Calculations on Co2Al3 (space group P-3m1) with rMS-RPBEl yield a density of states within about 0.2 eV of the Fermi level of 0.785 states/eV per atom.